Compound  Symmetry  Method  Average DOS within approximately ±0.2 eV of the Fermi level [states/eV per atom]  Spin polarization near the Fermi level [%]  Maximum site-projected spin moment [μB]
Ga1 Ir2 Mn1  P4/mmm, No. 123  r2SCAN-L  0.478  92.79  3.500